DFT results

With r2SCAN, we obtain for a Br dopant on an O site in monoclinic hafnium(IV) oxide [P2_1/c, No. 14] (O site with 3 Hf ligands, mean bond length 2.08 Å, net spin moment 1 μB when the charge is +2 and 0 μB when it is +1) (remark: it has rearranged away from the named sites; one charge is never the lowest (negative U)) a mass-weighted displacement ΔQ between the charge states (+2/+1) of 3.84 amu^½ Å and a largest displacement of an atom between the charge states (+2/+1) of 0.30 Å.
Calculations on the vacancy-vacancy pair (V_Si–V_N) in β-trisilicon tetranitride (3-fold Si-coordinated N site, mean distance 1.73 Å, total magnetic moment 1 μB for q = 0 and 0 μB for q = -1, metastable configuration for q = -1) with r2SCAN yield a mass-weighted displacement ΔQ between the charge states (0/-1) of 1.21 amu^½ Å and a largest displacement of an atom between the charge states (0/-1) of 0.15 Å.